| compound | system | method | remark | optical permittivity along a | optical permittivity along b | optical permittivity along c |
|---|---|---|---|---|---|---|
| perovskite SrZrO3 with 6 Hf for Zr in 8 formula units | one quasi-random cell, stress-free, space group P21/m, pseudocubic axes a ≤ b ≤ c | DFT-LDA | the same calculation in PBEsol on the r2SCAN+rVV10 structure missed its lab check | 4.49 | 4.53 | 4.52 |
| Ruddlesden-Popper Ba5Ti4O13 | stress-free, space group Fmm2, the ideal Ruddlesden-Popper cell's axes a ≤ b | DFT-LDA | the same calculation in PBEsol on the r2SCAN+rVV10 structure missed its lab check | 5.94 | 5.94 | 5.90 |
| 16-formula-unit rock-salt MgO supercell with 2 Ga_Mg and 1 V_Mg | zero-stress geometry in I4/mmm, lowest-energy atomic arrangement found, axes chosen so that apc ≤ bpc ≤ cpc | DFT-LDA | the same calculation in PBEsol on the r2SCAN+rVV10 structure missed its lab check | 3.25 | 3.25 | 3.30 |
| La/Na co-substituted Sr5Ti4O13 (Ruddlesden-Popper phase, 2 La and 2 Na replacing Sr in 2 f.u.) | lowest arrangement found, stress-free, space group Cc, the ideal Ruddlesden-Popper cell's axes a ≤ b | DFT (PBEsol) | the same calculation in PBEsol on the r2SCAN+rVV10 structure missed its lab check; its symmetry isn't settled | 5.71 | 5.71 | 5.18 |
| perovskite BaTiO3 with 2 Ca for Ba and 2 Zr for Ti in 8 formula units | one quasi-random cell, stress-free, space group Cm, pseudocubic axes a ≤ b ≤ c | DFT (PBEsol) | the same calculation in PBEsol on the r2SCAN+rVV10 structure missed its lab check; its symmetry isn't settled | 5.55 | 5.55 | 5.13 |
| anatase TiO2 with 4 P for Ti and 1 Ti vacancy in 16 formula units | lowest arrangement found, stress-free, space group P1, the ideal anatase cell's axes a ≤ b | PBEsol on r²SCAN+rVV10 geometries | this method missed its lab check | 5.11 | 4.59 | 4.55 |
| perovskite SrHfO3 with 1 Cd for Sr in 8 formula units | stress-free, space group P-4m2, pseudocubic axes a ≤ b ≤ c | DFT-LDA | the same calculation in PBEsol on the r2SCAN+rVV10 structure missed its lab check | 4.51 | 4.51 | 4.65 |
| SrZrO3 perovskite (2 Y_Sr + 1 Sr vacancy per 8 f.u.) | Pm-symmetry configuration, lowest in energy of those found, stress σ = 0, pseudocubic directions with c ≥ b ≥ a | DFT (PBEsol) | the same calculation in PBEsol on the r2SCAN+rVV10 structure missed its lab check | 4.61 | 4.65 | 4.75 |